Simulation summary

| compound | symmetry | system | method | DOS within ~0.2 eV of E<sub>F</sub> [states/eV per atom] |
|---|---|---|---|---|
| Zr<sub>2</sub>AgAl<sub>2</sub> | P4/mbm, no. 127 | (100)-oriented surface, 9.9 Å thick film | HISS | 0.465 |